crystal, symmetry, case, functional, mh* (harmonic average over directions) [m₀]
In6TeS2Se3, #8, "two-dimensional crystal, 1-layer slab", rVV10, 0.306